| Crystal | Space group | System | Method | Computed direct gap Eg,dir [eV] |
|---|---|---|---|---|
| monoclinic CaPb₃Ge₂O₈ | C2, #5 | +0.5% uniaxial deformation along [010] | DFT-LDA | 2.933 |
| I2Br | C2 | +1% uniaxial strain along [100], other dimensions held | r2SCAN+D3(BJ) | 1.728 |